Computed values

Crystal  Symmetry  System  Method  Calculated band gap [eV]  observed
bismuth tantalate  I4_1/amd  -3% [001] uniaxial strain  PBEsol  2.9  unstrained BiTaO4 (phase not stated): band gap = 2.7 eV